At the r2SCAN+rVV10 level, one He atom in amorphous SiO2 of low density (at one cell's bottleneck, in a ring of 9 Si and 9 O atoms, centred 2.86 Å from the nearest atom of the undisturbed glass, closest contact He to O 2.88 Å) (remark: the glass is a bond-switching model) shows a jump length across the barrier of 3.5 Å, a maximum net displacement of a glass atom in the jump over the barrier of 0.0 Å, an energy barrier for that single jump from its higher-energy side at coarser settings of 0.01 eV and a single-jump Ea from the more stable side (coarser settings) of 0.03 eV. According to r2SCAN+rVV10, one H2O molecule in organosilicate glass (SiCOH) in porous form (methyl:Si = 2:3, cell formula Si27C18O45H54) (at the bottleneck of one simulation cell, centered 2.07 Å from the nearest atom of the unperturbed glass, shortest guest–host contact H···O 1.98 Å) (remark: the glass is a bond-switching model) has a jump length across the barrier of 2.9 Å, a maximum net displacement of a glass atom in the jump over the barrier of 0.2 Å, an energy barrier for that single jump from its higher-energy side at coarser settings of 0.03 eV and a single-jump Ea from the more stable side (coarser settings) of 0.05 eV.